RuRbF6 (R-3m, rhombohedral)
functional: DFT (LDA)
largest local spin magnetic moment μ_spin: 2.054 Bohr magnetons